Formula  Case  Functional  Remark  Electronic energy of reaction [eV]  Gibbs reaction energy at 200 °C, all gases at 1 bar each [eV]  Gibbs reaction energy at 300 °C, all gases at 1 bar each [eV]  Gibbs reaction energy at 400 °C, all gases at 1 bar each [eV]
the reaction NiCp(NO)(g) + SiCl4(g) + 5 H2(g) → NiSi(s) + CpH(g) + 4 HCl(g) + NH3(g) + H2O(g)  -  RPBE//rev-vdW-DF2  this method missed its lab check, putting depositions too far uphill  -1.28  -1.19  -1.28  -1.36
reaction Mo(N(CH3)2)4(g) + 4 BH3(g) → Mo(s) + 4 BH2N(CH3)2(g) + 2 H2(g)  -  rev-vdW-DF2  this method missed its lab check, putting depositions too far uphill  -8.36  -8.56  -8.63  -8.71
the reaction MoF6(g) + 7 Si2Cl6(g) → MoSi2(s) + 21/2 SiCl4(g) + 3/2 SiF4(g)  -  optB88-vdW//rev-vdW-DF2  this method missed its lab check, putting depositions too far uphill  -7.35  -9.47  -9.85  -10.22
the reaction Ir(CH2CHCH2)3(g) + 3/2 CH3OH(g) → Ir(s) + 3 CH3CHCH2(g) + 3/2 HCHO(g)  -  r²SCAN+rVV10//rev-vdW-DF2  this method missed its lab check, putting depositions too far uphill  -0.32  -2.30  -2.67  -3.03
reaction CoCp(CO)2(g) + 12 N2O(g) → Co(s) + 7 CO2(g) + 5/2 H2(g) + 12 N2(g)  -  rev-vdW-DF2  this method missed its lab check, putting depositions too far uphill  -28.29  -34.79  -35.95  -37.14
the reaction 1/2 [Cu(Me-amd)]2(g) + 1/4 O3(g) → Cu(s) + 3/4 HMe-amd(g) + 1/4 CH3NC(CH3)NCO(g) + 1/4 O2(g)  HMe-amd: N,N'-dimethylacetamidine, Me-amd: N,N'-dimethylacetamidinate  RPBE//rev-vdW-DF2  this method missed its lab check, putting depositions too far uphill  -1.18  -1.66  -1.76  -1.85
reaction 5 Ti(N(CH3)2)4(g) + 3 SiH3N(CH3)2(g) → Ti5Si3(s) + 23 CH3NCH2(g) + 16 H2(g)  -  optB88-vdW//rev-vdW-DF2  this method missed its lab check, putting depositions too far uphill  31.81  7.43  3.20  -1.07
reaction W((CH3)3CN)2(N(CH3)2)2(g) → W(s) + 2 CH3C(CH2)CH3(g) + 2 C2H2(g) + 5 H2(g) + 2 N2(g)  -  optB88-vdW//rev-vdW-DF2  this method missed its lab check, putting depositions too far uphill  8.81  0.55  -0.85  -2.28
reaction Sc(acac)3(g) + SiH3CH3(g) → ScSi(s) + 9/4 CH3C(O)CHCCH2(g) + 15/4 CO(g) + 19/4 H2(g) + CH4(g)  acac: acetylacetonate  r²SCAN+rVV10//rev-vdW-DF2  this method missed its lab check, putting depositions too far uphill  15.68  7.57  6.13  4.70
reaction 2 Ni(PF3)4(g) + 3 Al(CH3)3(g) → Ni2Al3(s) + 8 PF3(g) + 9/2 C2H6(g)  -  optB88-vdW//rev-vdW-DF2  this method missed its lab check, putting depositions too far uphill  -1.70  -6.26  -7.18  -8.05
the reaction 5/2 Al(C2H5)3(g) + 1/2 [RuF5]2(g) → Ru(s) + 5/2 Al(C2H5)2F(g) + 5/2 C2H4(g) + 5/2 HF(g)  -  r²SCAN+rVV10//rev-vdW-DF2  this method missed its lab check, putting depositions too far uphill  -4.07  -7.41  -8.07  -8.71
the reaction Ni(dmap)2(g) + 3 Al(CH3)3(g) → NiAl(s) + 2 Al(dmap)(CH3)2(g) + 5 CH3(g)  dmap: 1-dimethylamino-2-propoxide  rev-vdW-DF2  this method missed its lab check, putting depositions too far uphill  3.57  1.40  1.03  0.66
reaction CoCp2(g) + 2 SiH4(g) → CoSi2(s) + 2 CpH(g) + 3 H2(g)  -  r²SCAN+rVV10//rev-vdW-DF2  this method missed its lab check, putting depositions too far uphill  -1.90  -2.89  -3.11  -3.32
reaction Pt(CH3)2(cod)(g) + 11 H2(g) → Pt(s) + 10 CH4(g)  cod: 1,5-cyclooctadiene  r²SCAN+rVV10//rev-vdW-DF2  this method missed its lab check, putting depositions too far uphill  -11.03  -9.11  -9.02  -8.88
reaction Rh(hfac)(CO)2(g) + 3/4 Al(CH3)3(g) → Rh(s) + 3/4 Al(hfac)(CH3)2(g) + 1/2 CF3CHO(g) + 1/2 C2H4(g) + 2 CO(g)  hfac: hexafluoroacetylacetonate  optB88-vdW//rev-vdW-DF2  this method missed its lab check, putting depositions too far uphill  0.32  -1.15  -1.43  -1.71
the reaction Ni(dmap)2(g) + 2 Al(CH3)3(g) + H2(g) → Ni(s) + 2 Al(dmap)(CH3)2(g) + 2 CH4(g)  dmap: 1-dimethylamino-2-propoxide  optB88-vdW//rev-vdW-DF2  this method missed its lab check, putting depositions too far uphill  -5.39  -4.91  -4.86  -4.79